crystal & space group & system & functional & remark & result & measured \\
\hline
β-yttrium pyrosilicate & C2/m & - & r²SCAN & - & bulk elastic modulus 149 GPa & Y2Si2O7 (γ, P21/c): bulk modulus 112 GPa (ceramic) \\
MgZn$_2$S$_2$Se & Imm2 & - & ωB97X & - & computed largest energy gap near the Fermi level 8.077 eV; computed E$_{gap}$ (HOMO-LUMO) 8.077 eV & - \\
In$_3$AlN$_4$ & P3m1 & Zn-for-In substitution (site 1 of 6), 1-in-18 replacement & r²SCAN & doubtful & cell spin magnetic moment 0.267 μB; largest local spin magnetic moment μ$_{spin}$ 0.051 μB & - \\
rhombohedral barium cerate & - & (11$\bar{2}$0) surface plane, d$_{slab}$ = 12.5 Å & GGA-PBEsol & - & EA 2.9 eV & - \\
YNbSi & I4/mmm & (100) surface plane, d$_{slab}$ = 7.9 Å & DFT-LDA & - & work function φ 3.7 eV & - \\
FeCo$_3$Ni$_2$ & P3m1 & (11$\bar{2}$0) surface plane, d$_{slab}$ = 7.4 Å & HISS & - & magnetization M 1.8 μ_B/atom & - \\
VRh$_2$Ga & P4/mmm & (110) surface plane, d$_{slab}$ = 3.9 Å & GGA-PBEsol & - & work function φ 4.7 eV & - \\
RhGa$_4$Al & I4/mcm & - & HSE & - & computed energy gap 0.0 eV & - \\
YMnNi$_4$ & F$\bar{4}$3m & - & PBEsol+DMFT & - & maximum PM-phase persistent d-shell moment 3.858 μB; maximum short-time (τ = 0) d-shell moment 3.953 μB & - \\
V$_2$PdAgS$_4$ & P$\bar{3}$m1 & (11$\bar{2}$0) surface plane, d$_{slab}$ = 7.8 Å & r²SCAN+rVV10 & doubtful & work function φ 4.9 eV & - \\
CdHgS$_2$ & R3m & Al-for-Hg substitution, 1-in-7 replacement & optB88-vdW & - & substitutional energy -1.7 eV & - \\
MgZrNb$_2$O$_8$ & P2 & vanadium-for-Zr substitution, 1-in-4 replacement & GGA-PBEsol & - & cell spin magnetic moment 1 μB; largest local spin magnetic moment μ$_{spin}$ 0.773 μB & - \\
Mo$_2$VSe$_5$Te & Cm & - & r²SCAN+D3(BJ) & - & mean atomic volume 21 Å³/atom & - \\
Y$_2$IrSi & Amm2 & - & PET-OMat-S (machine-learned potential) & - & enthalpy of formation -0.9 eV atom⁻¹ & - \\
V$_3$CrPt$_{12}$ & Im$\bar{3}$m & - & DFT-LDA & - & average DOS within approximately ±0.4 eV of the Fermi level 0.981 states/eV per atom; near-E$_F$ spin polarization 55.55 %; G$_H$ 131.6 GPa; Hill Young's modulus E$_H$ 343.2 GPa; max. Γ phonon freq. (computed cell) 222.8 cm-1; largest local spin magnetic moment μ$_{spin}$ 3.003 μB & - \\
Ca$_4$Ag$_2$ZnGa & R$\bar{3}$m & (11$\bar{2}$0) surface plane, d$_{slab}$ = 10.3 Å & WC & - & work function φ 2.2 eV & - \\
Ta5VMo4 & P4/mmm & (110) surface, 6.8 Å film & r²SCAN & - & work function φ 4.8 eV & - \\
Ta$_3$NbW$_5$ & Imm2 & - & PET-OMat-S (machine-learned potential) & - & enthalpy of formation -0.1 eV atom⁻¹ & - \\
TaRh & P4/nmm & (001) surface plane, d$_{slab}$ = 11.9 Å & GGA-PBEsol & - & computed energy gap 0.0 eV & bulk TaRh (phase not stated): band gap 0 eV (a metal, no gap) \\
SnGe & Pmma & (001) surface, 12.3 Å film, hydrogen-capped & HSE & - & computed energy gap 0.6 eV & - \\
PdAuIn$_2$ & Fm$\bar{3}$m & (110) surface plane, d$_{slab}$ = 11.7 Å & r²SCAN+rVV10 & - & work function φ 4.5 eV & - \\
Mg$_5$Pd$_4$Sn & P4/mmm & - & rev-vdW-DF2 & - & average DOS within approximately ±0.4 eV of the Fermi level 0.308 states/eV per atom & - \\
η-Ti$_3$Cu$_3$O & - & - & optPBE-vdW & - & average DOS within approximately ±0.4 eV of the Fermi level 0.929 states/eV per atom & - \\
Ta$_2$NbCN$_2$ & P3m1 & - & optB88-vdW & doubtful: it includes the strain energy of another functional's geometry & enthalpy of formation -1.2 eV atom⁻¹ & - \\
Ti3Mo3Ge2Si & P31m & neutral Mo vacancy, 27-atom cell, from the pure elements & DFT-LDA & doubtful: it includes the strain energy of another functional's geometry & formation energy E$_f$ 1.8 eV & - \\
V$_5$Mo$_4$Rh & P4/mmm & (101) surface plane, d$_{slab}$ = 11.9 Å & HSE & - & work function φ 3.6 eV & - \\
SrCaMg$_6$ & P4/mmm & - & HSE & doubtful: it includes the strain energy of another functional's geometry & enthalpy of formation 0.0 eV atom⁻¹ & - \\
La$_4$In$_3$ & R$\bar{3}$ & - & r²SCAN & - & average DOS within approximately ±0.4 eV of the Fermi level 0.940 states/eV per atom & - \\
Cs$_5$CuSb$_2$ & R$\bar{3}$m & - & GGA-PBEsol & - & mean atomic volume 42 Å³/atom & - \\
TaCo$_8$ & I4/mmm & (110) surface plane, d$_{slab}$ = 10.6 Å & HSEsol & - & work function φ 4.4 eV & - \\
orthorhombic lanthanum tantalate & - & Sc-for-Ta substitution, 1-in-4 replacement & HSE & - & substitutional energy 4.2 eV & - \\
HfZr$_3$Ru$_4$Co$_{16}$ & P$\bar{4}$3m & - & GGA-PBEsol & - & enthalpy of formation -0.2 eV atom⁻¹ & - \\